Simulation summary

| compound | symmetry | case | theory | remark | result |
|---|---|---|---|---|---|
| hexagonal LaIrPt | P-6m2 | - | DFT (PBEsol) | - | lowest Γ-point phonon frequency excluding acoustic modes (imaginary reported as negative) 77.55 cm^-1 |
| YSc2S3 | P-3m1 | - | WC | without LO-TO splitting | ω_max(Γ) 320 cm^-1 |
| cubic Si4GeC3 | P-43m | +1.6% biaxial strain in the (001) plane, other dimensions held | DFT (PBEsol) | - | density of states N(E) averaged over approximately EF ± 0.2 eV 0.136 states/eV per atom; strain energy 7.373 meV/atom; mean in-plane stress σ∥ (positive = tensile) 5.694 GPa |
| orthorhombic CoMo3 | Immm | +1% uniaxial strain along [001], other dimensions held | HSE06 hybrid DFT | - | theoretical Eg 0.00 eV |
| Mg4ZnS4Te | I-4 | - | r2SCAN meta-GGA | - | formation energy per atom -1.37 eV per atom |
| orthorhombic ordered In0.75Al0.25As0.5Sb0.5 | Pmm2 | +3% uniaxial strain along [010] | GW (G0W0@r2SCAN) | - | theoretical Eg 0.35 eV |
| tetragonal ordered MgS0.8Se0.2 | I4/mmm | - | HSE06 hybrid DFT | - | atomic volume 18.1 Å³ per atom |
| TiVGe | I4/mmm | -0.5% uniaxial strain along [100] | MACE-MPA-0 (machine-learned potential) | - | lowest Γ-point phonon frequency excluding acoustic modes (imaginary reported as negative) 128.0 cm^-1 |